First-principles data

* monoclinic Al1 As1 Ga2 Te3(010) surface (space group Cm): DFT-r2SCAN E_vac − E_VBM 5.67 eV
* MgHgF4 (space group P21/c), (11-1) surface: DFT-r2SCAN E_vac − E_VBM 8.09 eV
* Ruddlesden-Popper Ba2ZrO4(001) surface: r2SCAN+rVV10 E_vac − E_VBM 3.97 eV
* ilmenite-type TiSnO3(0001) surface (space group R-3): r2SCAN+rVV10 E_vac − E_VBM 4.93 eV
* Ho4MgS7 (space group C2/m), (31-1) surface: r2SCAN+rVV10 (remark: 4f levels left out) E_vac − E_VBM 5.24 eV
* rhombohedral Al1 S1 Si1(0001) surface (space group R-3m): r2SCAN+rVV10 E_vac − E_VBM 4.80 eV
* Hg3BeS4 (space group I-42m), (001) surface: DFT-r2SCAN E_vac − E_VBM 5.78 eV
* cubic thorium dioxide(111) surface (space group Fm-3m): DFT-r2SCAN E_vac − E_VBM 6.16 eV
* monoclinic ordered Mg0.5Cd0.5Te0.25Se0.75(101) surface (space group C2): r2SCAN+rVV10 E_vac − E_VBM 6.13 eV
* chalcopyrite ZnGeSb2 (space group I-42d), (110) surface: r2SCAN+rVV10 E_vac − E_VBM 4.75 eV
* monoclinic Cu1 Ga1 Hg2 S4(010) surface (space group Cm): DFT-r2SCAN E_vac − E_VBM 5.13 eV
* monoclinic Ag1 Ca2 O6 Ta1(12-1) surface (space group P21/m): DFT-r2SCAN E_vac − E_VBM 6.97 eV
* trigonal Nb2 O9 Sr4(0001) surface (space group P-3c1): DFT-r2SCAN E_vac − E_VBM 2.67 eV
* tetragonal As2 Ba2 Cd2 Mn1 O2(105) surface (space group I4/mmm): DFT-r2SCAN E_vac − E_VBM 3.40 eV
* skutterudite Sn3Ir2Te3(10-11) surface: DFT-r2SCAN E_vac − E_VBM 4.96 eV
* rhombohedral Ge1 Mg3 N3(3-2-12) surface (space group R-3): DFT-r2SCAN E_vac − E_VBM 3.83 eV
* NiNb2O6 (space group P42/mnm), (110) surface: r2SCAN+U E_vac − E_VBM 7.00 eV
* AgCuIn10S16 (space group P-4m2), (110) surface: DFT-r2SCAN E_vac − E_VBM 5.59 eV
* rhombohedral ordered CdSe0.5S0.5(11-20) surface (space group R3m): DFT-r2SCAN E_vac − E_VBM 6.07 eV
* tetragonal Al2 Ca1 N4 Si1(102) surface (space group I-42m): DFT-r2SCAN E_vac − E_VBM 4.39 eV
* 2H-tungsten diselenide(0001) surface (space group P63/mmc): r2SCAN+D4 E_vac − E_VBM 5.20 eV; vs lab value: ionisation energy = 5.3 eV ((0001) face, photoemission)
* cubic La3 O6 Sc1(111) surface (space group Ia-3): DFT-r2SCAN E_vac − E_VBM 4.82 eV
* tetragonal zinc silicon phosphide(112) surface (space group P-4m2): DFT-r2SCAN E_vac − E_VBM 5.53 eV
* monoclinic Pb1 S4 Tl2 Zr1(100) surface (space group C2/c): DFT-r2SCAN E_vac − E_VBM 4.47 eV